First-principles data

Q: What does r²SCAN give for Na2AgTlBr3Cl3 [P1] (remark: doubtful: the cell may not be fully relaxed)?
A: The shortest distance from Br to its first shell of neighbours is 2.733 Å and the longest distance from Br to its first shell of neighbours is 3.066 Å.